GGA-PBEsol gives orthorhombic cerium iridium platinum silicide (Ce2IrPtSi2) (Imm2) (superlattice, 1/1 stacking) a formation energy of -1.0 eV/atom.

RPA@r²SCAN gives cubic aluminum selenide (AlSe) (Fm-3m) a formation energy of -0.5 eV/atom.

GGA-PBEsol gives hexagonal molybdenum nitride (MoN2) (P-6m2) a formation energy of -0.5 eV/atom.

RPA@r²SCAN gives tetragonal AgPN2 (I-42d) a formation energy of -0.1 eV/atom.

rSCAN predicts that BaPdRuSi2 (I-4m2) has a formation energy of -0.7 eV/atom.

PET-OMat-S (machine-learned potential) gives SrNiCuSi (P63mc) a formation energy of -0.4 eV/atom.

MACE-MPA-0 (machine-learned potential) predicts that orthorhombic Fe2CoNi2Ir7 intermetallic (Cmmm) (superlattice, 1/1 stacking) has a formation energy of 0.0 eV/atom.

GGA-PBEsol predicts that triclinic Zn2Sn2PBi2Sb (P1) has a formation energy of 0.0 eV/atom.

r²SCAN predicts that rhombohedral titanium vanadium nitride (TiVN2) (R-3m) (superlattice, 1/1 stacking) has a formation energy of -1.6 eV/atom.

HSE predicts that cubic ordered Nb3Te0.5S0.5 (F4132) (superlattice, 2/2 stacking) has a formation energy of -0.3 eV/atom.

r²SCAN predicts that rock-salt YN (Fm-3m) has a formation energy of -2.0 eV/atom. Experiment gives it a formation enthalpy of -71.5 kcal/mol (fcc, 298 K).

HSE predicts that monoclinic uranium copper nickel phosphide (U2CuNiP4) (P21/m) (superlattice, 2/2 stacking) (remark: doubtful: it includes the strain energy of another functional's geometry) has a formation energy of -1.0 eV/atom.

HSE gives KNaCd2Sb2 (P-3m1) (remark: doubtful: it includes the strain energy of another functional's geometry) a formation energy of -0.4 eV/atom.

r²SCAN predicts that tetragonal gallium telluride (Ga2Te3) (I41md) has a formation energy of -0.4 eV/atom. Experiment gives Ga2Te3 (α, F-43m) a formation enthalpy of -0.495 eV/atom.

GGA-PBEsol predicts that cubic perovskite SrNbO3 (Pm-3m) has a formation energy of -2.9 eV/atom.

BEEF-vdW gives Ta2SiGe3 (Amm2) (remark: doubtful: it includes the strain energy of another functional's geometry) a formation energy of -0.2 eV/atom.